Computed values

| compound | symmetry | method | modulus of rigidity [GPa] | tensile modulus [GPa] | Poisson's ratio ν | calculated density [g/cm^3] | B [GPa] | universal anisotropy index (5G_V/GR + KV/KR − 6) |
|---|---|---|---|---|---|---|---|---|
| PtIrSe4 | No. 10 | r2SCAN+rVV10 | 37.6 | 95.6 | 0.27 | 9.68 | 59.3 | 1.7 |